MS1 run on Ga3Cu12Ge (Fmm2, no. 42), +1% biaxial strain in the (100) plane finished: D(E) averaged from about 0.4 eV below to about 0.4 eV above EF = 0.299 states/eV per atom
optB88-vdW run on Rh8IrRuV2 (C2/m, no. 12), +3.6% shear strain between [100] and [010] finished: D(E) averaged from about 0.4 eV below to about 0.4 eV above EF = 0.951 states/eV per atom